MACE-MPA-0 (machine-learned potential) gives tetragonal Hf6Ga2Si (No. 123) a ΔHf of 0.01 eV atom⁻¹. PBEsol gives Hf3Pt2CoAl3 (P-62m) a ΔHf of -0.88 eV atom⁻¹. PBEsol predicts that trigonal Ga2Sc4N3P3 (No. 156) has a ΔHf of -0.90 eV atom⁻¹. HSE06 predicts that cubic PdSi (palladium monosilicide) (No. 216) has a ΔHf of -0.03 eV atom⁻¹. In experiments on PdSi (Pnma), the formation enthalpy is -57.8 kJ/mol.